Calculated properties

AgGaSe3Zn (Cm, monoclinic) was studied in r²SCAN, where its volume equals 24.2 Å³ per atom. NiO (Fm-3m) was studied in r²SCAN, where its net moment equals 0.00 μB per atom. Within r²SCAN, EuIn2Ir (Cmcm, orthorhombic) is found to have a largest atomic moment of 6.73 μB, a magnetisation of 0.87 T, a size of the spin polarisation at Fermi level of 42 % and a lead of parallel spins over the best other order of 5 meV per magnetic atom. Within r²SCAN, CO32Si4Zr12 (P1, triclinic) (non-spin-polarized) is found to have an energy of formation of -3.34 eV per atom. Within r²SCAN+D4, Bi2OS2 (P4/nmm) is found to have a shear modulus of 30 GPa and a Young's modulus of 79 GPa. La7Mo7O30 (R-3) was studied in r²SCAN+U, where its energy of formation equals -2.84 eV per atom. the dizirconium silicide (101) surface (I4/mcm, tetragonal) (sites: 1) was studied in RPA, on RPBE's structures, where its adsorption energy of H in the RPA equals -1.03 eV, its adsorption energy of N in the RPA equals -2.50 eV and its adsorption energy of H less that of N in the RPA equals 1.47 eV. praseodymium orthotantalate (P2_1/c, monoclinic) was studied in HSE (remark: 4f levels left out), where its calculated least direct gap equals 5.34 eV. the η-Fe3NNb3 (110) surface was studied in r²SCAN+rVV10, where its surface energy equals 2.98 J/m². GeN4PbZn2 (Pmn2_1, orthorhombic) was studied in r²SCAN, where its density equals 7.54 g/cm³, its energy above competing phases equals 203 meV/atom and its cohesive energy equals 3.57 eV/atom. Within r²SCAN, B1 magnesium monoxide is found to have a hole self-trapping energy of 0.33 eV and a depth of the self-trapped hole's level of 1.12 eV. Within r²SCAN, O3TiTl2 (Pnma, orthorhombic) is found to have a volume of 19.3 Å³ per atom.